Computed values

| formula | space group | system | method | remark | equilibrium activation energy of diffusion by Hf vacancies, from its most stable site (Hf-rich) [eV] | equilibrium activation energy of diffusion by Hf vacancies, from its most stable site (C-rich) [eV] |
|---|---|---|---|---|---|---|
| HfC (hafnium carbide) | Fm-3m, cubic | Mg solute, rich limits set by the pure elements or spontaneous vacancies, ignoring other compounds | optB86b-vdW on r2SCAN geometries | the same calculation in r2SCAN missed its lab check; this route is in doubt | 11.73 | 10.31 |